{"compound": "NbWMo", "space_group": "C2/m, monoclinic", "system": "(100) facet, 7.8 Å film", "method": "hybrid DFT (HSE06)", "WF [eV]": 3.96}
{"compound": "NbCo3", "space_group": "Pmmn", "method": "DFT (r2SCAN)", "remark": "doubtful: it includes the strain energy of another functional's geometry", "formation energy from the elements [eV atom⁻¹]": 0.00, "expt.": "NbCo3 (phase not stated): formation enthalpy -14.1 kcal/mol, or -0.153 eV/atom (298 K)"}
{"compound": "Ti3MoCo2", "space_group": "P4/mmm, tetragonal", "method": "DFT (r2SCAN)", "volume [Å³/atom]": 13.8}
{"compound": "Ag2HgGeSe3Te", "space_group": "Cm, monoclinic", "method": "DFT (PBEsol)", "computed electronic gap between occupied and empty levels [eV]": 0.000}
{"compound": "Ir4Ni2Pd3", "space_group": "Immm", "method": "PET-OMat-S (machine-learned potential)", "bulk modulus B [GPa]": 234}
{"compound": "CdHg3S2Te2", "space_group": "R3m", "system": "(11-20) surface, 8.7 Å film", "method": "HISS", "computed lowest direct bandgap [eV]": 1.892}
{"compound": "Sr4GeTeI2", "space_group": "P2/m", "system": "Sb substituting for Ge, 1 in 4", "method": "PBEsol+D3(BJ)", "remark": "doubtful: it includes the strain energy of another functional's geometry", "substitutional energy [eV]": -1.25}
{"compound": "Sn5Ge2Si5", "space_group": "Pm", "system": "Bi substituting for Sn (next to 1 Ge and 3 Sn), 1 in 10", "method": "BEEF-vdW", "remark": "doubtful: it includes the strain energy of another functional's geometry", "substitutional energy [eV]": 0.62}
{"compound": "CaTeMoO6", "space_group": "P-421m", "method": "rev-vdW-DF2", "formation energy from the elements [eV atom⁻¹]": -2.18}
{"compound": "Co3Pt2Ni4", "space_group": "C2/m, monoclinic", "method": "DFT (r2SCAN)", "remark": "doubtful: it includes the strain energy of another functional's geometry", "formation energy from the elements [eV atom⁻¹]": -0.07}
{"compound": "Y2PtSi", "space_group": "Amm2", "system": "(010) surface, 9.9 Å film", "method": "rev-vdW-DF2", "computed band gap [eV]": 0.00}
{"compound": "Mo3Ag", "space_group": "Cmmm", "system": "(010) surface, 6.5 Å film", "method": "DFT (PBEsol)", "D(E) averaged from about 0.2 eV below to about 0.2 eV above E_F [states/eV per atom]": 0.920}
{"compound": "zircon-type ZrSiO4", "system": "B on the Si site, 1 in 8", "method": "hybrid DFT (HSE06)", "a-axis lattice constant [Å]": 6.606, "unit-cell parameter c [Å]": 5.915, "⟨d⟩ from the doped site to its 4 NNs [Å]": 1.473, "volume change per atom [%]": -1.196}
{"compound": "Ruddlesden–Popper Ba3Sn2O7", "system": "Fe on the Sn site, 1 in 4", "method": "hybrid DFT (HSE06)", "remark": "doubtful: it includes the strain energy of another functional's geometry", "substitutional energy [eV]": 1.84}
{"compound": "Zr4CoAg", "space_group": "P4/mmm, tetragonal", "system": "neutral vacancy on the Ag sublattice, 24-atom cell", "method": "r2SCAN+rVV10", "D(E) averaged from about 0.4 eV below to about 0.4 eV above E_F [states/eV per atom]": 0.696, "spin polarization ratio near the Fermi energy [%]": -3.21, "total spin moment m_s of the cell [Bohr magnetons]": 4.413, "largest single-site spin moment (m_max) [Bohr magnetons]": 1.519}
{"compound": "Hf2VN3", "space_group": "P-3m1", "method": "SevenNet-l3i5 (machine-learned potential)", "arithmetic mean of the Voigt and Reuss shear moduli [GPa]": 80.87, "E_VRH [GPa]": 217.3, "c11 [GPa]": 346.3, "c12 [GPa]": 189.9, "c13 [GPa]": 176.2, "c33 [GPa]": 307.2}
{"compound": "CaGeO3 perovskite", "space_group": "Pnma", "system": "(001) surface, 10.5 Å film", "method": "DFT (LDA)", "electron affinity χ [eV]": 4.80}
{"compound": "V2CdBr6", "system": "neutral vacancy on the Br sublattice (next to 3 V) in a sheet, 27-atom cell", "method": "HISS", "remark": "not the ground state; doubtful", "computed largest spacing between adjacent energy levels near the Fermi level [eV]": 2.197}
{"compound": "Co2AgAl4", "space_group": "R-3m, rhombohedral", "system": "neutral Ag-on-Co antisite, 28-atom cell, from the pure elements", "method": "PET-OMat-S (machine-learned potential)", "formation enthalpy [eV]": 0.98}
{"compound": "NaLaTl2I6", "space_group": "R3, rhombohedral", "method": "PET-OMat-S (machine-learned potential)", "formation energy from the elements [eV atom⁻¹]": -1.27}
{"compound": "Mo3RuCo2Si3", "space_group": "P3m1", "method": "DFT (LDA)", "D(E) averaged from about 0.4 eV below to about 0.4 eV above E_F [states/eV per atom]": 0.591}
{"compound": "Ga2V2O7", "space_group": "C2/m, monoclinic", "system": "(010) facet, 4.3 Å film", "method": "hybrid DFT (HSE06)", "largest single-site spin moment (m_max) [Bohr magnetons]": 0.869}
{"compound": "K2SrBe2F8", "space_group": "R-3m, rhombohedral", "system": "Al on the Be site, 1 in 8", "method": "DFT (r2SCAN)", "substitutional energy [eV]": 3.56}
{"compound": "VIrAl2", "space_group": "Fm-3m", "system": "Pd substituting for Ir, 1 in 8", "method": "PBEsol+DMFT", "largest long-lived d-shell local moment in the paramagnetic state [Bohr magnetons]": 2.703, "maximum instantaneous local moment of a d shell [Bohr magnetons]": 3.032}